[r2SCAN+rVV10] hexagonal AsF5 (arsenic pentafluoride) (space group P63/mmc, #194): net spin moment = 0.00 μB per atom
[r²SCAN] rhombohedral Ti2MgO4 (space group R3m, #160): net spin moment = 0.00 μB per atom
[r2SCAN+U] monoclinic Fe9Mn3O16 (space group P21/m, #11): net spin moment = 0.68 μB per atom
[r²SCAN] monoclinic Mo3YO6 (space group C2/m, #12): net spin moment = 0.00 μB per atom
[r2SCAN+U+rVV10] orthorhombic SnHfCoO6 (space group Pna21, #33): net spin moment = 0.00 μB per atom
[r²SCAN] orthorhombic RhOF (space group Pnma, #62): net spin moment = 0.00 μB per atom
[r²SCAN] tetragonal CuFe2Hf5 (space group P4/mmm, #123) (remark: the magnetic order is undecided): net spin moment = 0.23 μB per atom
[r²SCAN] CaCoCrVSe6 (space group P-1) (remark: the magnetic order is undecided): net spin moment = 0.45 μB per atom
[r²SCAN] orthorhombic Ru5Ti2B3 (space group Pnma, #62): net spin moment = 0.00 μB per atom
[PBEsol] orthorhombic CoSi2P3 (space group Imm2, #44): net spin moment = 0.00 μB per atom
[r²SCAN] orthorhombic SnIr2B (space group Pmmn, #59): net spin moment = 0.00 μB per atom
[r2SCAN+rVV10] Bi3InSe6 (space group P21/m): net spin moment = 0.00 μB per atom
[r2SCAN+U] monoclinic HfNi2BaO6 (space group C2/m, #12): net spin moment = 0.00 μB per atom
[r²SCAN] monoclinic Ba3NF3 (space group P21/m, #11): net spin moment = 0.00 μB per atom
[r2SCAN+rVV10] orthorhombic CBi2 (space group Fmmm, #69): net spin moment = 0.00 μB per atom
[r²SCAN] Fe3CuAl6 (space group P4/mmm): net spin moment = 0.00 μB per atom
[r²SCAN] hexagonal WSiB (space group P63mc, #186): net spin moment = 0.00 μB per atom
[r2SCAN+U] orthorhombic IrCo2O4 (space group Imma, #74): net spin moment = 0.00 μB per atom
[r2SCAN+U] tetragonal RhMnLiO4 (space group P4122, #91): net spin moment = 0.00 μB per atom
[r²SCAN] hexagonal GaZnLiN2 (space group P63mc, #186): net spin moment = 0.00 μB per atom
[r2SCAN+rVV10] orthorhombic Ti2BiO6 (space group P21212, #18): net spin moment = 0.00 μB per atom
[r2SCAN+U] tetragonal CoLaSr2O5 (space group P4/nmm, #129): net spin moment = 0.00 μB per atom
[HSE06] rhombohedral LiInSe2 (lithium indium diselenide) (space group R-3m, #166): net spin moment = 0.00 μB per atom
[r2SCAN+rVV10] tetragonal Sn2Sc2O5 (space group P4bm, #100): net spin moment = 0.00 μB per atom